Task: estimate the LDA result for Ca-substituted perovskite SrTiO3 (4 Ca on Sr sites per 8 formula units) (one quasi-random cell, (001) film clamped to the lattice of SrVO3, space group Pm, pseudocubic axes a ≤ b) (remark: not checked against measurements; the perovskite cell's tilts and polarity may come from its cation order; for one orientation of the dopants; omits the quantum motion that keeps real SrTiO3 non-polar; includes local shifts around the defects).
Answer: site-averaged Ti polar displacement δ_a 0.000 Å, mean polar off-centring of titanium along the b axis 0.011 Å and average Ti polar off-centering along c 0.096 Å

Task: estimate the ωB97M-V//ωB97X-D3(BJ) result for the gas-phase reaction e + GeFCl → GeF + Cl⁺ + 2e (remark: not checked against measurements).
Answer: thermochemical threshold at 0 K 17.21 eV

Q: What does r2SCAN+rVV10 give for the reaction GeH4(g) + Cl* → H* + GeH3Cl(g) (exchange with a surface group; the two bonds swap partners) at a surface Si atom on Cl-terminated Si(001)-(2×1) with one subsurface C atom directly below the reaction site (periodic surface cell, 2.36 nm²) (remark: not checked against measurements)?
A: The adsorption energy before reaction (negative if bound) is -0.14 eV, the E(separated products) − E(separated reactants) is 0.21 eV, the reaction energy ΔE, separated reactants → adsorbed products (before desorption) is -0.02 eV and the product desorption energy is 0.23 eV.

Task: estimate the RPBE//r2SCAN+rVV10 result for the etch step *RuO + *Cl → RuOCl(g) (the Ru is an adatom, and takes Cl from the terrace) on Ru(0001) with a terrace Cl coverage of 1.0 nm⁻² (1.01 nm^2 surface supercell) (remark: not checked against measurements; a higher saddle may lie on the way; a structure isn't fully relaxed; the open-shell product is less sure).
Answer: overall activation barrier including product desorption (maximum energy increase from any state to a subsequent one) 3.96 eV

Q: What does detailed balance with unit sticking on rev-vdW-DF2 give for adsorbed Al(C2H5)2Br on Al-terminated Al3Ta(110) (remark: this method missed its lab check on binding energies; some starts fell apart, so it may be short-lived)?
A: The log10(k_des/s⁻¹) at 200 °C is 0.1, the log10(k_des/s⁻¹) at 300 °C is 3.2 and the log10(k_des/s⁻¹) at 400 °C is 5.4.

Q: What does r2SCAN + a wind-force scattering model give for the vacancy-mediated Zr self-diffusion jump in zirconium trialuminide in Pm-3m, #221 (d = 4.09 Å, Δ(x, y, z) = (1, 0, 0) in fractional coordinates) (remark: this method missed its lab check; may depend on the cell's size; another atom leaves its site on the way; its sign is often wrong in transition metals)?
A: The electron-wind coefficient K = Z*_wind ρ for current along the jump (negative for a push along the electron flow) is -426 μΩ-cm.

Q: What does DD-RSH-CAM give for a gold-on-silicon substitution in β-silicon nitride in P63/m, #176 (remark: spin-orbit coupling matters here, and is left out; less sure for a partly filled d or f shell)?
A: The (-3/-2) charge transition level above the VBM is 4.12 eV and the (-3/-2) charge transition level below the CBM is 2.76 eV.

Q: What does r2SCAN+rVV10 give for an isolated slab with 3 metal-atom layers built from bulk ferroelectric Pca21 Hf0.5Zr0.5O2 in the (100) orientation (bulk polarization along c, layer-by-layer Hf/Zr ordering, no adsorbates, face labels follow the as-cut polarization) (remark: not checked against measurements; the film left that phase as it relaxed, and what it became depends on the search)?
A: The effective coordination number in cation layer 1, counted from the positively polarized surface is 4.7, the effective coordination number in cation layer 2, counted from the positively polarized surface is 5.5 and the effective coordination number in cation layer 3, counted from the positively polarized surface is 4.7.

Q: What does DLPNO-CCSD(T)/CBS//B3LYP-D4 plus ωB97M-V/SMD solvation give for cleavage of the Si–C bond in Si(CH3)3-CH3, a molecular model of low-k organosilicate glass, by the OH⁻ ion in water (direct reaction in 1 M etchant without forming an adduct, 3 extra explicit solvent waters) (remark: this method missed its lab check; B3LYP-D4 and ωB97M-V disagree, so the saddle may be misplaced)?
A: The overall free-energy barrier ΔG‡ (25 °C, largest climb from the reactants or any earlier minimum) is 176.3 kJ/mol and the log₁₀(k_TST/s⁻¹) per bond (25 °C, [etchant] = 1 M) is -18.1.

Q: What does r2SCAN on HSE06 geometries give for a missing gallium atom complexed with an interstitial hydrogen atom in zinc-blende gallium arsenide in F-43m, #216 (charge -1, spin 1/2, about Cs symmetry, nucleus: Ga with 4 As at 2.43 to 2.48 Å, 2.43 Å from the atom with the most spin, mean of 2 alike) (remark: probably depends on the cell's size; rough, as it's sensitive to the k-mesh; the isotropic part lacks core polarization; in a test radical the isotropic part was over 25% off the all-electron value)?
A: The gallium-69 contact hyperfine constant is -23.9 MHz and the dipolar hyperfine coupling T(⁶⁹Ga) (A∥ = A_iso + 2T) is 1.69 MHz.

Q: What does scalar-relativistic Hartree-Fock give for a neutral Se atom interacting with a neutral I atom in vacuum (lowest electronic state found, head-on collision, vs. center-of-mass energy) (remark: not checked against measurements)?
A: The distance of closest approach at 1000 eV is 0.679 Å and the distance of closest approach at 3000 eV is 0.4768 Å.

Q: What does r2SCAN give for iridium in Fm-3m, #225 (P = 8 GPa, hydrostatic and constant)?
A: The a-axis length is 3.818 Å.